DFT results

Within r²SCAN+rVV10, the reaction SiCl3* → SiCl2* + Cl* (further dissociation; following Si2Cl6 → SiCl3* + SiCl3*; the grafted Si is bonded to one N of the surface; SiCl3 = trichlorosilyl) on β-Si$_3$N$_4$(0001), bare (1.50 nm² cell) (remark: the starting surface has a lower form) is found to have a zero-point correction to the activation barrier of -0.02 eV. Within TASK on r²SCAN+rVV10 geometries, a shorted capacitor of polar (Pca21) Hf0.5Zr0.5O2 (001) between RuAl(110) electrodes (8 cation planes thick, ordered alloy, CsCl-type RuAl strained to fit the film, abrupt single-domain model, polarization counted from cubic fluorite, with 1 O added for each outermost cation at its top interface, polarized toward the top interface) (remark: not checked against measurements) is found to have a shift of the top interface's electron barrier from the stoichiometric interface's of -0.19 eV. A complex of Al replacing Ga and a vacant Ga site in wurtzite GaN (net spin 2 μB at charge -1 and 1 μB at charge -2) was studied in DD-r²SCAN (remark: such barriers missed their lab check, and real ones can be far lower), where its Marcus capture barrier (electron capture at charge -1) equals 0.39 eV and its Marcus capture barrier (hole capture at charge -2) equals 0.89 eV. Within r²SCAN+rVV10, a single Ga adatom on TiN(111), with a full layer of O in the places of the next N (remark: this method missed its lab check on metal adatoms; an idealized termination) is found to have an adsorption energy from the free atom (negative if bound) of -2.712 eV. An O atom (neighbours Zn at 1.92 Å (which has 4 O), Zn at 1.94 Å (4 O), Zn at 1.96 Å (4 O), Zn at 2.02 Å (4 O)) in amorphous In-Zn oxide (In:Zn = 1:5) (defect-free, quenched sample 2, 1 eV broadening, energy scale calibrated to ZnO's measured peak) was studied in LAK with a full core hole on r²SCAN geometries (remark: not checked against measurements; a learned potential made the glass), where its peak cross-section of the O K-edge absorption (1st of 2 peaks) equals 1.04 Mb and its peak cross-section of the O K-edge absorption (2nd of 2 peaks) equals 0.91 Mb. Within r²SCAN + Boltzmann transport, CaAg$_2$ [Imma] (remark: this method missed its lab check) is found to have an electron mean free path at 295 K, as ρλ over the phonon-limited resistivity (along a) of 21.4 nm, an electron mean free path at 295 K, as ρλ over the phonon-limited resistivity (along b) of 18.5 nm, an electron mean free path at 295 K, as ρλ over the phonon-limited resistivity (along c) of 20.1 nm, a current-weighted electron mean free path at 295 K (along a) of 22.3 nm, a current-weighted electron mean free path at 295 K (along b) of 20.2 nm and a current-weighted electron mean free path at 295 K (along c) of 20.6 nm. Within harmonic transition-state theory on r²SCAN+rVV10//rev-vdW-DF2, the reaction IrCp(CO)2* → IrCp(CO)* + CO* on Ir(111) precovered with 5.0 O per nm² (1.61 nm² cell) (remark: the same calculation in rev-vdW-DF2 missed its lab check on clean surfaces' barriers; may be too fast, as any rise to the separated fragments isn't counted) is found to have a log10 of the reaction probability per collision from the gas (300 °C, if the layer doesn't block it) of 0.0. Within r²SCAN on HSE06 geometries, a complex of Ti replacing Hf and the H interstitial in o-HfO$_2$ [Pca2$_1$] (charge 0, spin 1/2, about C1 symmetry, nucleus: O with 1 Ti at 2.09 Å and 3 Hf at 2.11 to 2.21 Å, 2.09 Å from the atom with the most spin) (remark: the electron may be partly the host's own) is found to have a quadrupole coupling eQVzz/h of ¹⁷O of -1.38 MHz and a net spin on the atom (in its Voronoi cell) of 0.005 electrons. Within r²SCAN+rVV10 on rev-vdW-DF2 geometries, an ordered monolayer of the phosphonic acid C11H26NO3P (R-PO(OH)2 → RPO3H* + H*, R = 11-aminoundecyl, H* on a surface anion) on alpha-phase Al$_2$O$_3$ with a clean exposed (0001) plane (remark: not checked against measurements; a small difference, which magnifies errors; at one density or more, protons moved, so the layer isn't quite the equation's product; at one density or more, includes a rearrangement of the surface) is found to have a reaction energy per added molecule (on going from 2.56 to 3.41 per nm², negative if favourable) of -2.3 eV and a reaction energy per added molecule (on going from 3.41 to 5.11 per nm², negative if favourable) of -4.7 eV. An O vacancy holding one H (charge 0; as H on metal; the missing O was bonded to 3 In; nearest metals In at 2.1 Å, In at 2.1 Å, In at 2.2 Å, In at 3.1 Å and Zn at 3.5 Å) in a-In-Zn-O (cation ratio In:Zn = 5:1) was studied in HSE06 (remark: not checked against measurements; a learned potential made the glass; the structure isn't a minimum in HSE06; a separate and much higher structure than the next lower charge's; it may ionize in a larger cell), where its energy relative to the mean of the two neighbouring charge states (positive if this form is never stable) equals 2.51 eV. Within ωB97M-V//ωB97X-D3(BJ), the gas-phase dissociative ionization e⁻ + Ge(hmds)(OH) → Ge(OH)⁺ + hmds + 2 e⁻ (hmds: bis(trimethylsilyl)amido) (remark: not checked against measurements) is found to have a thermochemical threshold energy at 0 K of 10.68 eV. Within r²SCAN+rVV10, an N atom (bonded to 2 C and Zr, and to Mg of the surface; N-C 1.46 Å, N-Zr 2.09 Å, N-surface Mg 2.45 Å) of intact adsorbed Zr(NMe2)4 on bare MgO (100) substrate (coverage 0.71 per nm²) is found to have a height above the adsorbate-free surface's top heavy atom of 2.4 Å. Within r²SCAN ΔSCF, the O atom (of those within 4 Å) whose 1s level changes most at an O vacancy (charge +2) in a-In-Zn-O (cation ratio In:Zn = 2:1) (remark: not checked against measurements; a learned potential made the glass; without the cell's charged background, about 0.2 eV higher per unit of positive charge; some sites aren't minima in HSE06; some sites include a lasting rearrangement of the glass) is found to have a core-level O 1s binding-energy shift (relative to its element's mean in the defect-free film, mean over 35 sites) of 0.23 eV, a core-level O 1s binding-energy shift (relative to its element's mean in the defect-free film, lowest of 35 sites) of -0.95 eV, a core-level O 1s binding-energy shift (relative to its element's mean in the defect-free film, highest of 35 sites) of 1.03 eV, a core-level O 1s binding-energy shift (relative to its element's mean in the defect-free film, mean over the 4 sites where it's bonded to 2 In and 1 Zn) of 0.00 eV, a core-level O 1s binding-energy shift (relative to its element's mean in the defect-free film, mean over the 3 sites where it's bonded to 2 In and 2 Zn) of 0.10 eV and a core-level O 1s binding-energy shift (relative to its element's mean in the defect-free film, mean over the 4 sites where it's bonded to 3 In) of 0.17 eV. the reaction BOC(CF3)(CHC(CF3)(O))* → hfac* + B* on Rh(100) (hfac: hexafluoroacetylacetonate) was studied in harmonic transition-state theory on optB88-vdW//rev-vdW-DF2 (remark: the same calculation in rev-vdW-DF2 missed its lab check on barriers), where its log10 of the forward rate constant in s⁻¹ (200 °C) equals 1.8, its log10 of the forward rate constant in s⁻¹ (300 °C) equals 3.8, its log10 of the forward rate constant in s⁻¹ (400 °C) equals 5.2 and its log10 of the backward rate constant in s⁻¹ (300 °C, per site at unit coverages) equals 4.8. F occupying the oxygen site in amorphous 1:2:1 In-Ga-Zn oxide (at an O site originally bonded to Ga at 1.84 Å, Zn at 1.92 Å, In at 2.10 Å) was studied in HISS (remark: a learned potential made the glass; not checked against measurements; one site in one model; includes a lasting rearrangement of the glass), where its reaction energy of filling the O vacancy (negative if favourable) (from ½F2, charge 0 when empty and +1 when filled, Fermi level at the conduction band minimum) equals -4.98 eV. Within PBEsol, the band of the Si-O stretch of O bonded to C and Si (mixed with the C-C stretch of CH3 bonded to C; one mode per cell) at the reacting site after the step O-H* + SiMe3(OEt) → O-SiMe2(OEt)* + CH4 on OH-terminated amorphous SiO$_2$ (4.1 OH nm⁻²) (1.5 nm² cell) (remark: not checked against measurements; one small patch, and a learned potential made the glass; the product may have lower forms) is found to have an infrared intensity (per cell, field normal to the surface) of 2.3 km/mol. the reaction Mo(PhEt)2* → Mo(PhEt)* + PhEt* on Mo(111) (PhEt: ethylbenzene) was studied in harmonic transition-state theory on r²SCAN+rVV10//rev-vdW-DF2 (remark: the same calculation in rev-vdW-DF2 missed its lab check on barriers; an adsorbate's ring lies on the surface, and has nearly left its metal), where its log10 of the forward rate constant in s⁻¹ (200 °C) equals 10.3, its log10 of the forward rate constant in s⁻¹ (300 °C) equals 10.8 and its log10 of the forward rate constant in s⁻¹ (400 °C) equals 11.1. aqueous-phase scission of the indium–antimony bond in InCl$_2$(H$_2$O)-SbH$_2$ (a molecular model for InSb) by HF (3 further explicit waters, etchant at 1 mol/L, an alternative to the lowest path found, a path on which the metal first binds the new group) was studied in ωB97M-V/SMD//B3LYP-D4 (remark: this method missed its lab check; the vibrations don't confirm a saddle; the metal has fewer neighbors than in many solids, so may react far more easily than its film; the metal may hold too few waters; ωB97M-V's barriers on metals are below measured ones), where its Gibbs energy barrier at 25 °C (largest rise from the reactants or any minimum reached first) equals 107.0 kJ/mol. An In atom (bonded to 6 O; 3.78 Å from the defect) at an O vacancy holding one H (charge -1; as H on metal; the missing O was bonded to 3 In and 1 Ga; nearest metals Ga at 1.8 Å, In at 2.2 Å, In at 2.4 Å, In at 2.5 Å and Ga at 3.4 Å) in amorphous In-Ga-Zn oxide (In:Ga:Zn = 2:1:2) was studied in HSE06 on r²SCAN geometries (remark: such values missed their lab check, which had only other elements; a learned potential made the glass; it may ionize in a larger cell; metals trap two of the electrons, and in HSE06 such forms are almost never as stable as charge +1), where its quadrupole coupling C_Q of ¹¹⁵In equals -278 MHz. Within ωB97M-V//ωB97X-D3(BJ), the gas-phase dissociative ionization e⁻ + NbCl5(NMe3) → NbCl5 + NMe3⁺ + 2 e⁻ (remark: not checked against measurements) is found to have a thermochemical threshold energy at 0 K of 8.69 eV. o-ZrO$_2$:Ce (Pca2₁, 12.5% of cations) with the dopants filling successive neighbouring cation planes stacked along [100] (stress-free, Zr28Ce4O64 cell) was studied in r2SCAN, where its mean static permittivity (at fixed strain) equals 28.6, its static permittivity along the long axis a (at fixed strain) equals 23.8, its static permittivity along b (at fixed strain) equals 30.2 and its static permittivity along the polar axis c (at fixed strain) equals 32.0. Mo(CO)6 on fluorinated bixbyite In2O3(111) (3.4 bridging F/nm²) (coverage 0.56 × 10¹⁴ cm⁻², molecular state) was studied in r²SCAN+rVV10, where its shortest bond from adsorbate O to surface In equals 2.61 Å, its largest change in Mo-C bond length on adsorption equals -0.032 Å and its largest change in C-O bond length on adsorption equals 0.013 Å. cyclo[CH(CH$_3$)CH$_2$N(CH$_3$)$_2$SiHO]* → cyclo[CH(CH$_3$)CH$_2$N(CH$_3$)$_2$SiO]* + H* on Ni(111) was studied in rev-vdW-DF2 (remark: this method missed its lab check), where its activation barrier from the adsorbed reactant equals 0.01 eV. Within ωB97M-V//ωB97X-D3(BJ), gaseous LaH(OEt)2 (name: diethoxohydridolanthanum) is found to have a La 6s share of the extra electron's orbital in the relaxed anion of 40 %, a La 5d share of the extra electron's orbital in the relaxed anion of 21 %, a share of the extra electron's orbital in the relaxed anion that lies outside the free atoms' occupied shells of 35 % and a root-mean-square radius of the extra electron's orbital in the relaxed anion of 3.1 Å.